Within r²SCAN, a (110)-oriented Lu4CoGe8 surface (Pmm2, #25) (spin polarization neglected) is found to have a surface energy of 1.2 J/m2.
a (331)-oriented inverse Heusler Fe2CoAl surface was studied in r²SCAN, where its surface energy equals 2.4 J/m2.
Within r²SCAN, a (311)-oriented Sc2RuAu surface (Fm-3m, #225) is found to have a surface energy of 1.7 J/m2.
a (011)-oriented Y3Ni2Zn9 surface (Immm, #71) (spin polarization neglected) was studied in r²SCAN, where its surface energy equals 1.3 J/m2.
Within r²SCAN, a (001)-oriented Ni5GaAs surface (P4/mmm, #123) (spin polarization neglected) is found to have a surface energy of 1.8 J/m2.
Within r²SCAN, a (111)-oriented G-phase Ti6Ni7Al16 surface (spin polarization neglected) is found to have a surface energy of 1.9 J/m2.
Within r²SCAN, a (20-23)-oriented ScPd2B surface (P6222, #180) is found to have a surface energy of 1.9 J/m2.
Within r²SCAN, a (001)-oriented Mn2FeAl3 surface (P4/mmm, #123) is found to have a surface energy of 2.2 J/m2.
Within r²SCAN, the (103) surface of LaPtCuGe2 (P4/nmm) is found to have a surface energy of 1.2 J/m2.
a (101)-oriented AgCuZnGeTe4 surface (I-4, #82) was studied in r2SCAN+rVV10, where its surface energy equals 0.5 J/m2.
The (103) surface of TaAs (I41md) was studied in r²SCAN, where its surface energy equals 1.9 J/m2.
The (201) surface of Mn2Pt5Ga (Pbam) was studied in r²SCAN, where its surface energy equals 1.6 J/m2.
Within r2SCAN+rVV10, the (100) surface of HgSbAs (I212121) (remark: perhaps lowered by a distortion) is found to have a surface energy of 0.5 J/m2.
a (11-1)-oriented wolframite-type NiMoO4 surface was studied in r2SCAN+U, where its surface energy equals 0.9 J/m2.
The (20-1) surface of Bi5In2O12 (C2/m) was studied in r2SCAN+rVV10, where its surface energy equals 0.7 J/m2.
Within r²SCAN, a (010)-oriented alpha-Na3AlH6 surface is found to have a surface energy of 0.5 J/m2.
a (121)-oriented ZnSnSbP surface (I212121, #24) was studied in r2SCAN+rVV10, where its surface energy equals 0.7 J/m2.
a (010)-oriented Zr3Mn2Ga6 surface (Pmmn, #59) was studied in r²SCAN, where its surface energy equals 1.6 J/m2.
Within r²SCAN, a (010)-oriented Cs3AuSn4 surface (Pmmn, #59) is found to have a surface energy of 0.2 J/m2.
a (10-10)-oriented Mg14AlBi surface (P-6m2, #187) was studied in LDA, where its surface energy equals 0.7 J/m2.
Within r²SCAN, a (102)-oriented Fe5GeB2 surface (I4/mcm, #140) is found to have a surface energy of 2.1 J/m2.
a (111)-oriented eta-Nb3Cr3C surface (spin polarization neglected) was studied in r²SCAN, where its surface energy equals 2.8 J/m2.
a (210)-oriented Ti6PtGa surface (Pm-3, #200) was studied in r²SCAN, where its surface energy equals 2.0 J/m2.
Within r2SCAN+rVV10, a (131)-oriented Tl2S3 surface (Cc, #9) is found to have a surface energy of 0.3 J/m2.